DFT-r2SCAN run on Zr3Sc on amorphous ZrO2 (remark: a learned potential made the glass; this method failed a lab check: effective work function on HfO₂) finished: effective work function (EWF) = 3.66 eV
DFT-r2SCAN run on Ni3Be gate electrode on a-SiO2 (remark: a learned potential made the glass) finished: effective work function (EWF) = 4.22 eV, work function of the separated electrode = 4.53 eV, work of adhesion Wad for rigid separation = 0.781 J/m²
DFT-r2SCAN run on Ti3Ir gate electrode on a-Al2O3 (remark: a learned potential made the glass; this method failed a lab check: effective work function on HfO₂) finished: effective work function (EWF) = 3.76 eV
DFT-r2SCAN run on CoGa gate electrode on a-ZrO2 (remark: a learned potential made the glass; this method failed a lab check: effective work function on HfO₂) finished: effective work function (EWF) = 3.98 eV